Simulation summary

A (111)-oriented surface of L12 Pt3Zr (9.2 Å slab) was studied in vdW-DF-cx, where its WF equals 4.93 eV.
Within WC, In3BNP3 (Cm) is found to have a theoretical bandgap of 0.25 eV.
Within r²SCAN+rVV10, cubic F6ScV (Fm-3m) (remark: doubtful: the run may have ended in a false, metastable or unconverged electronic or spin state) is found to have a spin polarization P close to the Fermi level of 100 %.
ZrAuGa (F-43m) was studied in r2SCAN meta-GGA, where its me* equals 0.45 m_e.
Within SOGGA, a (100)-oriented surface of tetragonal CaFeGe2Ir (I-4m2) (6.1 Å slab) is found to have a density of states within about 0.2 eV of the Fermi energy of 0.688 states/eV per atom, a spin polarization P close to the Fermi level of -31.39 % and a highest spin magnetic moment among all atomic sites of 2.288 μ_B.
Neutral Se on the Rh site in rhombohedral NaRhSe2 (R-3m) (28 atoms per supercell, pure elements as reference) was studied in vdW-DF2 (remark: doubtful: it includes the strain energy of another functional's geometry), where its defect formation enthalpy ΔHf equals 2.59 eV.
Within PET-MAD-S 1.6 (machine-learned potential), MgZnAgF5 (Cmc21) is found to have a ΔEf of -2.69 eV/atom.
Within DD-RSH-CAM, the neutral P vacancy (site 6 of 6) in monoclinic Al2GaIn3P6 (Cm) (supercell size: 36 atoms) (remark: doubtful: a hybrid seldom loses a moment, so this one has probably kept a false state from its start) is found to have a theoretical width of the largest electronic gap close to EF of 1.083 eV, a theoretical E_gap (HOMO-LUMO) of 0.000 eV, a total magnetic moment per cell of 0.000 μ_B and a highest spin magnetic moment among all atomic sites of 0.000 μ_B.